Simulation summary

hybrid DFT (HSE06) gives H_i defect in amorphous In-Ga oxide, cation ratio In:Ga = 1:1 (180-atom model no. 8) (remark: a learned potential made the glass; the activation energy is too high, to judge by measurements) a percolation barrier for migration, referenced to the deepest site, charge +1 of 1.61 eV. r2SCAN+rVV10 predicts that one Xe atom in amorphous SiO2 with one OH group per six Si atoms (Si36O75H6 model) (most stable site in a single supercell, center 3.08 Å from the nearest unperturbed host atom, shortest guest–host distance d(Xe–O) = 3.21 Å) (remark: not checked against measurements; the glass is a bond-switching model) has an E(host + dissolved gas) − E(host) − E(free gas) of -0.09 eV and a zero-point energy correction to the solution energy of 0.01 eV. rev-vdW-DF2//r2SCAN+rVV10 gives the reaction SiMe2(nBu)(NMe2) → SiC8H21N(H)* (in which the surface's O-H bond parts, with what it took from the surface in brackets; SiMe2(nBu)(NMe2) = butyl(dimethylamino)dimethylsilane) on amorphous SiO2 with 4.1 OH/nm² (surface cell area 1.45 nm²) (remark: r2SCAN+rVV10 missed its lab check on barriers; one patch of a glass that a learned potential made; the saddle may be that of another motion; the slab has a lower form) an ETS − EIS, with the adsorbed state as initial state (IS) of 0.46 eV and a transition-state energy relative to the separated reactants of -0.71 eV. rev-vdW-DF2 predicts that the reaction Rh(C2H4)2(Cp)* → Rh(cyclo[CCHCHCHCH])(C2H4)2* + H* on Al/Rh-terminated RhAl(110) has a TS C···H distance (bond cleavage) of 1.59 Å, a modulus of the imaginary harmonic frequency of the transition structure on a rigid slab of 618 cm-1, a total net Bader charge of the adsorbed species in the TS geometry of -0.14 e and a ZPE difference between transition state and initial state of -0.17 eV.